Computed values

| formula | symmetry | case | theory | remark | work function φ [eV] |
|---|---|---|---|---|---|
| PuI3 | Cmcm, No. 63 | isolated sheet, 2 monolayers | rVV10+U | doubtful | 5.96 |